Computed values

compound & case & theory & remark & cobalt 2p3/2 electron binding energy below the Fermi level after calibration against a single experimental peak [eV] \\
\hline
bare CoSi$_{2}$(111) slab whose topmost trilayer is Si–Co–Si & Co atom (in C4CoO4; bonded to 4 C, and to Si of the surface; Co-C 1.76 to 1.83 Å, Co-surface Si 2.46 Å) of reacted Co2(CO)8 (split into 2 × C4CoO4 (on Co and Si)), coverage 0.91 per nm² & r²SCAN ΔSCF on r²SCAN+rVV10 geometries & its lab check passed, but had no case like this; its calibration, in a metal, may not carry over; other products may be lower; less sure for a transition metal in a compound & 780.23 \\
Co(0001) (clean surface) & surface Co atom (bonded to 9 Co, and to Si of the adsorbate; 0.1 Å below the adsorbate-free surface's top heavy atom) beside reacted Si(nPr)Cl3 (split into C3H7ClSi (on Co) and 2 × Cl (on Co)), coverage 1.19 per nm² & r²SCAN ΔSCF on r²SCAN+rVV10 geometries & its lab check passed, but had no case like this; its calibration, in a metal, may not carry over; other products may be lower; about the mean of a spin-split line & 778.45 \\